{"compound": "MgTi2Mo", "space_group": "P4/mmm", "method": "HISS", "cell volume per atom [Å3/atom]": 17.7}
{"compound": "ZrCu₂Hg", "space_group": "Fm3̄m", "method": "PBEsol+SOC", "near-Fermi-level density of states (DOS, window half-width ≈ 0.2 eV) [states/eV per atom]": 0.333, "mean carrier speed at the Fermi energy [10⁵ m/s]": 5.393}